Calculated properties

Q: What does DFT (r2SCAN) give for trigonal Hf₃ScNi₃TlTe₈ [P3m1, trigonal]?
A: The computed E_gap is 0.00 eV.

Task: estimate the DFT (r2SCAN) result for triclinic MgGa(CN₂)₂(OH) [P1, triclinic] (gap: HSE06, wavelength: 589, thickness: 500).
Answer: computed Kane parameter E_p for the transition across the lowest direct bandgap 0.00 eV

Q: What does DFT (r2SCAN) give for the (110) surface of FeNiPt [Imm2]?
A: The work function Φ is 5.09 eV.

Task: estimate the DFT (r2SCAN) result for orthorhombic In₄Ge₄O₁₃F [Imm2, orthorhombic] (nonmagnetic calculation).
Answer: V/N 10.9 Å^3/atom

Q: What does hybrid DFT (HSE06) give for orthorhombic Al₂ZnGeN₄ [Pmn2₁, orthorhombic]?
A: The computed smallest valence-to-conduction band separation at the same k-point is 4.42 eV.

Task: estimate the AMSET without the carriers' screening of phonons (r2SCAN's bands fitted to HSE06's, with spin-orbit coupling) result for cubic Cu₃TaPo₄ [P-43m, cubic] (temperature: 900, bands: hse06, carriers: electrons, doping: 19).
Answer: n-type carrier mobility at 900 K computed with AMSET 22 cm² V⁻¹ s⁻¹, AMSET electron mobility along the second-best axis at 900 K 22 cm² V⁻¹ s⁻¹, polar optical phonon (POP) fraction of intrinsic electron scattering at 900 K 79 %, inverse electron lifetime due to polar phonons in the impurity-free crystal at 900 K 48.6 per ps, electron mobility at n = 10¹⁹ cm⁻³ and 900 K (AMSET) 17 cm² V⁻¹ s⁻¹ and electron conductivity σ_n at 900 K (10¹⁹ electrons/cm³, AMSET) 27 S/cm

Task: estimate the rev-vdW-DF2 result for rhombohedral Pb₄Sb₃ [R-3m, rhombohedral].
Answer: density 8.58 g/cc, energy relative to competing phases 31 meV/atom and density of states at the Fermi energy 0.40 per eV per atom

Task: estimate the DFT (r2SCAN) result for orthorhombic RuV [Pmma, orthorhombic].
Answer: shear modulus 103 GPa and Young's modulus 272 GPa

Task: estimate the DFT (r2SCAN) result for orthorhombic SnBeO₃ [Cmcm, orthorhombic].
Answer: net magnetic moment μ 0.00 μ_B/atom

Q: What does r2SCAN+U+rVV10 give for rhombohedral MoCrF₆ [R-3, rhombohedral] (temperature: 300) (remark: without scattering by spins)?
A: The phonon thermal conductivity κ_ph in the direction where it is highest, from the Boltzmann equation with r2SCAN+U at 300 K is 15.67 W/(m·K), the directionally averaged isotopically pure lattice thermal conductivity κ_lat at 300 K from the Boltzmann transport equation with r²SCAN+U is 12.54 W/(m·K), the lattice thermal conductivity along the a axis at 300 K from the Boltzmann transport equation with r2SCAN+U is 10.85 W/(m·K), the b-axis κ_L at 300 K from the phonon BTE with r2SCAN+U is 10.85 W/(m·K) and the phonon thermal conductivity in the c direction at 300 K from the BTE with r2SCAN+U force constants is 15.67 W/(m·K).

Task: estimate the a learned potential, harmonic, on a structure that the potential relaxed and DFT didn't result for orthorhombic Re₂YSiC [Cmcm, orthorhombic].
Answer: wavenumber of the lowest-lying q = 0 optical phonon computed with an ML potential (negative for an unstable mode) -31 1/cm, highest zone-centre mode wavenumber from an ML force field neglecting LO/TO splitting 865 1/cm, lowest phonon frequency at cell-doubling wavevectors from a machine-learning potential (negative if imaginary) -113 1/cm, largest imaginary phonon frequency from a machine-learning potential (given as negative, 0 if none) -113 1/cm and maximum phonon frequency (machine-learning potential) 865 1/cm

Task: estimate the Boltzmann equation in r2SCAN result for orthorhombic GaO [Aea2, orthorhombic] (temperature: 300).
Answer: κ_l,avg (300 K, phonon BTE, r2SCAN) 23.77 W/(m·K), lowest directional κ_L at 300 K (r2SCAN) 20.9 W/(m·K), κ_L anisotropy (max/min) at 300 K from the r²SCAN phonon BTE 1.24, average phonon broadening relative to mode frequency at 300 K from the BTE with the r2SCAN functional 0.67 % and relative coherence contribution to the lattice thermal conductivity at 300 K (BTE, r2SCAN) 0.54 %